| Crystal | Symmetry | Functional | Remark | Energy of mixing from Mg2Nb2S7 and Cd2Nb2S7 in the C2/m structure [meV/atom] |
|---|---|---|---|---|
| MgCdNb2S7 | C2 | optB86b-vdW | doubtful: it includes the strain energy of another functional's geometry | 2.100 |